{"formula": "surface reaction RhCl(PF₃)₂(ads) + B(ads) → Rh(PF₃)₂(ads) + BCl(ads) on Rh(100)", "xc": "RPBE//rev-vdW-DF2", "remark": "a bond is so stretched that an adsorbate may be little more than its pieces; the barrier may be far too high, as the path may not begin at the reactant's lowest pose", "activation barrier with respect to the separately adsorbed reactants [eV]": 0.75}
{"formula": "reaction AlH(CH₃)₂Cl(a) + Cu(a) → Al(CH₃)₂Cl(a) + CuH(a) on Al/Cu-terminated (101) θ-CuAl₂", "xc": "RPBE//rev-vdW-DF2", "remark": "a bond is so stretched that an adsorbate may be little more than its pieces; the saddle has no imaginary mode on a rigid slab", "activation barrier with respect to the separately adsorbed reactants [eV]": 0.38}
{"formula": "the reaction HBr* + O* → OH* + Br* on Mo/Si-terminated tetragonal MoSi2(110)", "xc": "r2SCAN+rVV10//rev-vdW-DF2", "remark": "the same calculation in rev-vdW-DF2 missed its lab check", "activation barrier with respect to the separately adsorbed reactants [eV]": 0.27}
{"formula": "reaction Al(CH₃)₂ClF* + ZrF₃* → Zr(CH₃)F₃* + Al(CH₃)ClF* on Al-terminated D023-ZrAl₃(110)", "xc": "optB88-vdW//rev-vdW-DF2", "remark": "the same calculation in rev-vdW-DF2 missed its lab check; the saddle is only one stage's, and another may be higher; the barrier may be too low, as DFT didn't follow the whole path; DFT didn't follow the whole path", "activation barrier with respect to the separately adsorbed reactants [eV]": 0.93}